Simulation summary

PBE0-D3(BJ)//ωB97X-D3(BJ) predicts that the capture of a free electron by vapor-phase Ru(CO)3(OH2) with dissociation to Ru(CO)2(OH2)⁻ + CO (remark: not checked against measurements) has a minimum energy thermochemically required for the reaction at 0 K of 0.87 eV.

CCSD(T)//ωB97X-D3(BJ) predicts that the reaction ZrHCl2(g) + e⁻ → ZrCl2⁺(g) + H⁻(g) + e⁻ (remark: not checked against measurements) has a minimum energy thermochemically required for the reaction at 0 K of 9.65 eV.

B2GP-PLYP-D3(BJ)//ωB97X-D3(BJ) gives the gas-phase dissociative electron attachment e⁻ + NbMe4 → NbMe3 + CH3⁻ (remark: not checked against measurements) a minimum energy thermochemically required for the reaction at 0 K of 2.93 eV.

r2SCAN-D4//ωB97X-D3(BJ) predicts that the capture of a free electron by vapor-phase (SiH3)2O with dissociation to SiH3⁻ + SiH3O (remark: not checked against measurements) has a minimum energy thermochemically required for the reaction at 0 K of 3.87 eV.

r2SCAN-D4//ωB97X-D3(BJ) gives the reaction MnOF(g) + e⁻ → MnF⁺(g) + O⁻(g) + e⁻ (remark: not checked against measurements) a minimum energy thermochemically required for the reaction at 0 K of 10.92 eV.

PBE0-D3(BJ)//ωB97X-D3(BJ) predicts that the gas-phase dissociative ionization e⁻ + BMe3(NMe3) → BMe2(NMe3)⁺ + CH3 + 2 e⁻ (remark: not checked against measurements) has a minimum energy thermochemically required for the reaction at 0 K of 8.13 eV.

PBE0-D3(BJ)//ωB97X-D3(BJ) predicts that the gas-phase dissociative ionization e⁻ + Ta(OH)2 → Ta(OH)⁺ + OH + 2 e⁻ (remark: not checked against measurements; a ground state's spin is unsure) has a minimum energy thermochemically required for the reaction at 0 K of 12.44 eV.

PBE0-D3(BJ)//ωB97X-D3(BJ) predicts that the reaction CrCl3(g) + e⁻ → CrCl2⁺(g) + Cl⁻(g) + e⁻ (remark: not checked against measurements) has a minimum energy thermochemically required for the reaction at 0 K of 9.10 eV.

CCSD(T)//ωB97X-D3(BJ) predicts that the gas-phase dissociative ionization e⁻ + AlMe3(SMe2) → AlMe2(SMe2) + CH3⁺ + 2 e⁻ (remark: not checked against measurements) has a minimum energy thermochemically required for the reaction at 0 K of 13.40 eV.

ωB97M-V//ωB97X-D3(BJ) gives the gas-phase dissociative ionization e⁻ + P(CF3) → P⁺ + CF3 + 2 e⁻ (remark: not checked against measurements) a minimum energy thermochemically required for the reaction at 0 K of 12.98 eV.

B2GP-PLYP-D3(BJ)//ωB97X-D3(BJ) gives the gas-phase dissociative electron attachment e⁻ + TaF2 → TaF⁻ + F (remark: not checked against measurements; a ground state's spin is unsure) a minimum energy thermochemically required for the reaction at 0 K of 6.06 eV.

PBE0-D3(BJ)//ωB97X-D3(BJ) predicts that the gas-phase dissociative electron attachment e⁻ + SnF(dmamp) → Sn(dmamp)⁻ (rearranged) + F (dmamp: 1-dimethylamino-2-methyl-2-propoxo) (remark: not checked against measurements) has a minimum energy thermochemically required for the reaction at 0 K of 4.85 eV.

r2SCAN-D4//ωB97X-D3(BJ) gives the gas-phase electron-impact dissociative ionization Nb(NH2)2 + e⁻ → NH2⁺ + Nb(NH2) + 2e⁻ (remark: not checked against measurements) a minimum energy thermochemically required for the reaction at 0 K of 14.90 eV.

B2GP-PLYP-D3(BJ)//ωB97X-D3(BJ) gives the gas-phase dissociative electron attachment e⁻ + V(O)H3 → V(O)H2 + H⁻ (remark: not checked against measurements) a minimum energy thermochemically required for the reaction at 0 K of 1.82 eV.

ωB97M-V//ωB97X-D3(BJ) gives the gas-phase electron-impact dissociative ionization MoS3 + e⁻ → S⁺ + MoS2 + 2e⁻ (remark: not checked against measurements) a minimum energy thermochemically required for the reaction at 0 K of 14.38 eV.

ωB97M-V//ωB97X-D3(BJ) gives the gas-phase electron-impact dissociative ionization TaOCl + e⁻ → Cl⁺ + TaO + 2e⁻ (remark: not checked against measurements; a ground state's spin is unsure; spin-contaminated; lacks the spin-orbit correction) a minimum energy thermochemically required for the reaction at 0 K of 17.45 eV.

PBE0-D3(BJ)//ωB97X-D3(BJ) gives the gas-phase dissociative electron attachment e⁻ + BClI → BCl + I⁻ (remark: not checked against measurements) a minimum energy thermochemically required for the reaction at 0 K of -0.74 eV.

r2SCAN-D4//ωB97X-D3(BJ) gives the gas-phase dissociative ionization e⁻ + n-C3F7OCF=CF2 → CF2CFOCF2CF2⁺ (rearranged) + CF3 + 2 e⁻ (parent molecule: perfluoro(propyl vinyl ether)) a minimum energy thermochemically required for the reaction at 0 K of 11.69 eV.

r2SCAN-D4//ωB97X-D3(BJ) predicts that neutral loss of NiPr2 on electron ionization of gaseous SiCl3(NiPr2) (products: SiCl3⁺ + NiPr2 + 2 e⁻) (remark: not checked against measurements) has a minimum energy thermochemically required for the reaction at 0 K of 11.68 eV.

r2SCAN-D4//ωB97X-D3(BJ) predicts that the gas-phase dissociative ionization e⁻ + HfF3(NH3) → HfF2(NH3)⁺ + F + 2 e⁻ (remark: not checked against measurements) has a minimum energy thermochemically required for the reaction at 0 K of 12.69 eV.

ωB97M-V//ωB97X-D3(BJ) gives the gas-phase ion-pair formation e⁻ + SnH(vinyl) → SnH⁺ + C2H3⁻ + e⁻ (remark: not checked against measurements) a minimum energy thermochemically required for the reaction at 0 K of 9.29 eV.

CCSD(T)//ωB97X-D3(BJ) predicts that F atom elimination from RuO2F upon gas-phase electron capture to leave the RuO2⁻ anion (remark: not checked against measurements; some of this molecule's thresholds have a large triples correction) has a minimum energy thermochemically required for the reaction at 0 K of 1.86 eV.

PBE0-D3(BJ)//ωB97X-D3(BJ) predicts that e + CF3Br → Br + CF3+ + 2e (dissociative ionization, gas phase) has a minimum energy thermochemically required for the reaction at 0 K of 12.00 eV.

B2GP-PLYP-D3(BJ)//ωB97X-D3(BJ) gives the gas-phase ion-pair formation e⁻ + Ti(NCO)(OMe)3 → Ti(OMe)3⁺ + NCO⁻ + e⁻ (remark: not checked against measurements) a minimum energy thermochemically required for the reaction at 0 K of 7.45 eV.